Computed values

Compound	System	Theory	Remark	Result
Ge(100)-(2×1), with one SH and one H on each dimer, and every SH on the same side of the row	reaction S-H* + MoO2Cl2 → S-MoO2Cl* + HCl (first ligand exchange), 1.28 nm² cell	RPBE//r2SCAN+rVV10	r2SCAN+rVV10 missed its lab check on barriers	activation barrier from the adsorbed state 0.62 eV; saddle-point energy relative to the separated reactants 1.14 eV; reverse barrier from the adsorbed products 0.24 eV; maximum uphill energy along the full pathway through desorption, from any state to any later one 1.14 eV
amorphous Al2O3 with 7.2 OH per nm²	reaction Mo(CO)6 → Mo(CO)5* + CO at a full inhibitor layer of aniline (bound by aniline + OH* → C6H6N* + H2O; 4.5 per nm²), less one molecule per cell,, 1.11 nm² cell, gas at 10 Pa	transition-state theory on rev-vdW-DF2//r2SCAN+rVV10	not checked against measurements; no saddle was found; one patch of a glass that a learned potential made; the products lie above the transition state; the slab has a lower form; with estimated vibrations	log10(net TOF / s⁻¹) at 150 °C, without competing reactions -27.0; log10(net TOF / s⁻¹) at 250 °C, without competing reactions -21.8; log10(net TOF / s⁻¹) at 350 °C, without competing reactions -18.3
the aqueous cleavage of the Si-O bond of SiH3-OH by HF with H3O⁺	3 further explicit waters, etchant at 1 mol/L, its parts already together, associative path	LC-ωPBE-D3(BJ)/SMD//B3LYP-D4	this method missed its lab check	maximum Gibbs energy rise from the reactants or any minimum to a later transition state at 25 °C 45.9 kJ mol⁻¹; log10 of the Eyring rate constant per bond (s⁻¹) at 25 °C and 1 M preassociated etchant 4.7
amorphous In-Ga-Zn oxide (In:Ga:Zn = 2:1:1)	O atom (bonded to 3 In; 2.98 Å from the defect) at an O vacancy holding one H (charge +1; as H on metal; the missing O was bonded to 1 In, 1 Ga and 1 Zn; nearest metals Ga at 1.7 Å, Zn at 2.1 Å, In at 2.1 Å, In at 3.6 Å and In at 3.8 Å)	LAK on r2SCAN geometries	such values missed their lab check; a learned potential made the glass	oxygen-17 quadrupolar coupling C_Q 4.78 MHz
amorphous InGaZnO4 (a-InGaZnO4)	O atom (bonded to 1 In, 1 Ga and 2 Zn; 2.86 Å from the defect) at an O vacancy holding two H (charge 0; as two H on metals; the missing O was bonded to 3 In and 1 Zn; nearest metals In at 2.1 Å, In at 2.3 Å, Zn at 2.3 Å, In at 2.4 Å and Zn at 2.9 Å)	LAK on r2SCAN geometries	such values missed their lab check; a learned potential made the glass; includes a lasting rearrangement of the glass	oxygen-17 quadrupolar coupling C_Q 3.56 MHz
Pt(MeCp)Me3 adsorbed on a free sheet of graphene	molecularly adsorbed at 0.77 per nm²	r2SCAN+rVV10	-	sum of the net atomic Bader charges over the adsorbate 0.00 e; Δφ upon adsorption -0.04 eV
c-Ge (Fd-3m) at a substitutional As doping level of 3.4×10²⁰ cm⁻³ (atomic fraction 0.781%)	periodic neutral impurities, r2SCAN lattice of the undoped host, spin-orbit coupling neglected, conduction band minimum taken at the L point	HSE06 on r2SCAN geometries	this method missed its lab check	ΔE_BM (pristine host, rigid-band model, equal electron density) 0.358 eV; optical effective mass of the undoped host in the rigid-band approximation at the same electron concentration 0.146 m0; unscreened plasmon energy of the undoped host at matched electron density in the rigid-band approximation (RBA) 1.80 eV
a-InGaZnO (In:Ga:Zn = 1:1:2)	Zn atom (bonded to 4 O at 1.95 to 2.03 Å), melt-quench model no. 4, without defects	HSE06 on r2SCAN geometries	such values missed their lab check; a learned potential made the glass	⁶⁷Zn quadrupolar coupling constant C_Q 12.7 MHz